Computed values

Within r2SCAN, CrB-type ZrAl in Cmcm is found to have a calculated band gap of 0.00 eV. Experiment gives it a band gap of 0 eV (metallic, no gap).

Within r2SCAN, AgPtO2 in P2/m is found to have a magnetic moment of 0.00 μB/atom.